Calculated properties

When a neutral magnesium vacancy (site 2 of 2) in ZnCd₃Mg₂Te₆ [No. 8] (36 atoms per supercell, pure elements as reference) is calculated with r2SCAN+D3(BJ)-ATM, the defect formation enthalpy ΔH_f is 4.1 eV.
When an arsenic-on-selenium substitution (site 1 of 5) in Cd₃Mg₂Se₅ [No. 8] (1/15 substitution) is calculated with HSE06 (remark: doubtful: a hybrid seldom loses a moment, so this one has probably kept a false state from its start), the calculated widest band gap in the vicinity of the Fermi level is 1.638 eV, the calculated highest occupied to lowest unoccupied eigenvalue gap is 0.000 eV, the total magnetic moment per cell is 0.000 μ_B and the largest atomic spin magnetic moment is 0.000 μ_B.
We ran r²SCAN on a (001)-oriented surface of NiYGeSi [No. 63] (thickness t = 8.0 Å) and found that its surface energy γ is 1.3 J/m².
We ran PBEsol+DMFT on Fe₃HoC₂ [No. 191] (remark: 4f levels left out) and found that its calculated band gap E_g is 0.0 eV.